Formula, Space group, Theory, Formation enthalpy [eV/atom]
orthorhombic RuLi2NaH5, "Immm, orthorhombic", r²SCAN, -0.39
orthorhombic TaZr2Mg, "Pmmm, orthorhombic", r²SCAN, 0.10
tetragonal VNbCu6Se8, "P-42m, tetragonal", r²SCAN, -0.59
C6H26As2Mn3N8S6, P-1, r²SCAN+rVV10, -0.28